Calculated properties

Gd2Zn2O2S3 (I-4m2) was studied in PBE, where its ρ equals 5.74 g cm⁻³, its energy above the convex hull of competing phases equals 68 meV/atom and its cohesive energy E_c equals 4.82 eV per atom. Within r²SCAN+rVV10, K2H4Si3B2O12 (Fdd2) is found to have a ρ of 2.52 g cm⁻³, an energy above the convex hull of competing phases of 33 meV/atom and a cohesive energy E_c of 5.50 eV per atom. NiCO3 (R-3c) was studied in r²SCAN+rVV10, where its ρ equals 4.48 g cm⁻³, its energy above the convex hull of competing phases equals -140 meV/atom and its cohesive energy E_c equals 5.69 eV per atom. When it is measured, the density is 4.3886 g/cm³ (calcite type, 299 K, X-ray). Within PBE, Fe2Zr3Ta2O13 (Cm) is found to have a ρ of 5.78 g cm⁻³, an energy above the convex hull of competing phases of 75 meV/atom and a cohesive energy E_c of 6.94 eV per atom. Within r2SCAN, Ca2MnMoO6 (R3) is found to have a ρ of 4.52 g cm⁻³ and a cohesive energy E_c of 5.67 eV per atom. Ca4SbI5 (C2/m) was studied in r²SCAN+rVV10, where its ρ equals 4.02 g cm⁻³ and its cohesive energy E_c equals 3.61 eV per atom. CsKAu2S4 (P4/mnc) was studied in r2SCAN, where its ρ equals 5.23 g cm⁻³, its energy above the convex hull of competing phases equals 17 meV/atom and its cohesive energy E_c equals 3.22 eV per atom. ScCuSi (P-62m) was studied in r2SCAN, where its ρ equals 4.90 g cm⁻³, its energy above the convex hull of competing phases equals -46 meV/atom, its cohesive energy E_c equals 4.89 eV per atom and its DOS at the Fermi level equals 0.16 per eV per atom. As measured, it has a density of 4.85 g/cm³ (Fe2P type, X-ray density, X-ray powder diffraction). Within PBE, BaBe2P2 (Pnma) is found to have a ρ of 4.04 g cm⁻³, an energy above the convex hull of competing phases of 84 meV/atom and a cohesive energy E_c of 3.92 eV per atom. Within PBE, IrBe2 (P-62m) is found to have a ρ of 10.70 g cm⁻³, a cohesive energy E_c of 5.23 eV per atom and a DOS at the Fermi level of 0.22 per eV per atom. Within r²SCAN+rVV10, Re2O4Cl5 (P1) is found to have a ρ of 4.28 g cm⁻³, an energy above the convex hull of competing phases of 6 meV/atom and a cohesive energy E_c of 4.34 eV per atom. LuSBr (Pmmn) was studied in r2SCAN, where its ρ equals 5.41 g cm⁻³, its energy above the convex hull of competing phases equals -18 meV/atom and its cohesive energy E_c equals 5.11 eV per atom. Experiment gives it a density of 5.67 g/cm³ (FeOCl type, X-ray density). Gd2Cu10P7 (P-3m1) was studied in r2SCAN, where its ρ equals 6.61 g cm⁻³, its energy above the convex hull of competing phases equals 10 meV/atom, its cohesive energy E_c equals 4.20 eV per atom and its DOS at the Fermi level equals 0.39 per eV per atom. Pb2YbF6 (P-62m) was studied in r2SCAN, where its ρ equals 8.98 g cm⁻³, its energy above the convex hull of competing phases equals 39 meV/atom, its cohesive energy E_c equals 4.52 eV per atom and its DOS at the Fermi level equals 0.69 per eV per atom. Within r2SCAN, Sr2TaN3 (C2/c) is found to have a ρ of 6.20 g cm⁻³, an energy above the convex hull of competing phases of -156 meV/atom and a cohesive energy E_c of 5.68 eV per atom. Within r²SCAN+rVV10, Tl2O2F (C2/m) is found to have a ρ of 7.73 g cm⁻³, an energy above the convex hull of competing phases of 110 meV/atom and a cohesive energy E_c of 3.38 eV per atom. LuFe4Si2 (P42/mnm) (non-spin-polarized) was studied in r2SCAN, where its ρ equals 8.57 g cm⁻³, its cohesive energy E_c equals 4.74 eV per atom and its DOS at the Fermi level equals 1.48 per eV per atom. CaBe2N2 (I4/mcm) was studied in r²SCAN+rVV10, where its ρ equals 2.72 g cm⁻³, its energy above the convex hull of competing phases equals 22 meV/atom and its cohesive energy E_c equals 5.21 eV per atom. Within r²SCAN+rVV10, celestine (SrSO4) (Pnma) is found to have a ρ of 4.04 g cm⁻³, an energy above the convex hull of competing phases of -330 meV/atom and a cohesive energy E_c of 5.22 eV per atom. In experiments on it, the density is 3.96 g/cm³ (celestine). Co8Ni3Cu3 (P4/mmm) was studied in r2SCAN, where its ρ equals 9.14 g cm⁻³, its energy above the convex hull of competing phases equals 28 meV/atom, its cohesive energy E_c equals 4.52 eV per atom and its DOS at the Fermi level equals 0.67 per eV per atom. Within r²SCAN+rVV10, Ni5V2O9F3 (P1) is found to have a ρ of 4.87 g cm⁻³, an energy above the convex hull of competing phases of 41 meV/atom and a cohesive energy E_c of 5.25 eV per atom. Within PBE, Nb6Rh (Cmmm) is found to have a ρ of 8.66 g cm⁻³, an energy above the convex hull of competing phases of 137 meV/atom, a cohesive energy E_c of 6.84 eV per atom and a DOS at the Fermi level of 1.02 per eV per atom. Within r²SCAN+rVV10, BaFe2O4·H2O (Cm) is found to have a ρ of 4.60 g cm⁻³ and a cohesive energy E_c of 4.94 eV per atom. Within r²SCAN+U, KMn2GaO6 (Cmcm) is found to have a ρ of 3.76 g cm⁻³ and an energy above the convex hull of competing phases of -44 meV/atom. Nb4Co2C (Fd-3m) was studied in r2SCAN, where its ρ equals 8.35 g cm⁻³, its energy above the convex hull of competing phases equals 25 meV/atom, its cohesive energy E_c equals 6.41 eV per atom and its DOS at the Fermi level equals 0.72 per eV per atom. Within r²SCAN+U, CsFeSiO4 (P31c) is found to have a ρ of 3.87 g cm⁻³. Within PBE, LiNiGa2 (Fm-3m) is found to have a ρ of 6.56 g cm⁻³, an energy above the convex hull of competing phases of -8 meV/atom, a cohesive energy E_c of 3.28 eV per atom and a DOS at the Fermi level of 0.26 per eV per atom. Within PBE, Cs4HgBiP (R3m) is found to have a ρ of 4.35 g cm⁻³, an energy above the convex hull of competing phases of -14 meV/atom and a cohesive energy E_c of 1.68 eV per atom. Mo2O5 (C2/c) was studied in r²SCAN+U, where its ρ equals 4.27 g cm⁻³ and its energy above the convex hull of competing phases equals 34 meV/atom. Within r²SCAN+U, Cr3MoO8 (Cmmm) is found to have a ρ of 5.20 g cm⁻³ and a DOS at the Fermi level of 0.075 per eV per atom. KFeS2 (C2/c) was studied in PBE, where its ρ equals 2.63 g cm⁻³, its energy above the convex hull of competing phases equals -48 meV/atom and its cohesive energy E_c equals 3.84 eV per atom. Measurements on it find a density of 2.563 g/cm³. RbMnWBr6 (P-6m2) was studied in r²SCAN+U+rVV10, where its ρ equals 4.32 g cm⁻³ and its energy above the convex hull of competing phases equals 38 meV/atom.